Computed values

| Compound | System | Theory | Remark | Coverage-induced shift of the transition-state energy from its clean-surface value, both relative to the gas phase [eV] |
|---|---|---|---|---|
| reaction Ru(C6H6)(chd)* → Ru(cyclo[CH2CHCHCHCHCH])(C6H6)* + H* on Ru(0001) precovered with 7.5 H per nm² | 1.59 nm² cell, chd: 1,3-cyclohexadiene | RPBE//rev-vdW-DF2 | - | 0.10 |
| the reaction Mo(PhEt)2* → Mo(cyclo[C(CHCH3)CHCHCHCHCH])(PhEt)* + H* on Mo(110) precovered with 4.6 NH per nm² | 1.75 nm² cell, PhEt: ethylbenzene | RPBE//rev-vdW-DF2 | - | 0.95 |
| the reaction H2O* + Cl* → HCl* + OH* on Rh(111) precovered with 6.0 Cl per nm² | 1.01 nm² cell | r2SCAN+rVV10//rev-vdW-DF2 | the same calculation in rev-vdW-DF2 missed its lab check on clean surfaces' barriers; the barrier may be too high, as the path starts above the reactants' lowest state; the slab's lower magnetic state isn't used; the clean surface's value is doubtful | 0.57 |
| reaction Al(CH3CH(CH2)CH3)3* → Al(CH3CH(CH2)CH3)2* + CH3CH(CH2)CH3* on Al/Ni-terminated NiAl(110) precovered with 1.8 (Cp) per nm² | surface cell area 1.64 nm² | RPBE//rev-vdW-DF2 | the saddle has no imaginary mode on a rigid slab; getting through the layer probably has a higher barrier; it binds differently on the clean surface | 0.59 |
| Mo–Br bond cleavage (MoBr* → Mo* + Br*) on the O-covered (12.1 atoms/nm²) Si termination of tetragonal MoSi2(112) | surface cell area 1.24 nm² | r2SCAN+rVV10//rev-vdW-DF2 | the same calculation in rev-vdW-DF2 missed its lab check on clean surfaces' barriers; the layer has a lower arrangement that the search missed; the surface itself rearranges; the layer rearranges into a higher form than its reference, and a lower one may exist; may include a further rebuilding of the surface | 0.59 |
| reaction O2* → 2 O* on Ir(111) precovered with 1.9 (MeCp) per nm² | surface cell area 1.61 nm² | RPBE//rev-vdW-DF2 | the clean surface's cell may differ in width | -0.11 |
| reaction SiH2Cl2* → SiH2Cl* + Cl* on Si-terminated C54-TiSi2(111) precovered with 10.3 Cl per nm² | surface cell area 1.36 nm² | optB88-vdW//rev-vdW-DF2 | the same calculation in rev-vdW-DF2 missed its lab check on clean surfaces' barriers; the layer has a lower arrangement that the search missed; the surface itself rearranges; counts from the reactant's rearranged layer; may include a further rebuilding of the surface; only an estimate, as no saddle converged; it binds differently on the clean surface; the clean surface's value is doubtful | 3.23 |
| reaction SiH2Cl2* → SiH2Cl* + Cl* on Si-terminated CoSi2(111) precovered with 6.3 CH2CHCH2 per nm² | surface cell area 1.12 nm² | optB88-vdW//rev-vdW-DF2 | the same calculation in rev-vdW-DF2 missed its lab check on clean surfaces' barriers; the layer rearranges into a higher form than its reference, and a lower one may exist; the search may have missed a lower arrangement of the layer; the clean surface was searched harder than the layer; only an estimate, as no saddle converged; it binds differently on the clean surface | 6.02 |
| dissociation of CH2CCC* into CH2C* and C2* on the Ni/Si-terminated NiSi(111) surface precovered with 13.0 Si atoms per nm² | surface cell area 1.16 nm² | rev-vdW-DF2 | this method missed its lab check on clean surfaces' barriers; the clean surface was searched harder than the layer | 0.61 |